Simulation summary

normal spinel magnesium aluminate, Li at the Al position by DD-RSH-CAM → distance between Li and its nearest neighbor O in the +2 charge state 1.76 Å, off-centre displacement of the Li atom at charge +2 0.48 Å, distance between Li and its nearest neighbor O in the +1 charge state 1.88 Å, off-centre displacement of the Li atom at charge +1 0.38 Å, distance between Li and its nearest neighbor O in the 0 charge state 1.87 Å, off-centre displacement of the Li atom at charge 0 0.38 Å
HfZrO4 (Cmmm), interstitial Li by DD-RSH-CAM → distance between Li and its nearest neighbor O in the +1 charge state 1.87 Å, distance between Li and its nearest neighbor O in the 0 charge state 1.86 Å
rhombohedral LaAlO3 (R-3c), interstitial Li by DFT-r2SCAN (remark: this charge state isn't settled) → distance between Li and its nearest neighbor O in the 0 charge state 1.87 Å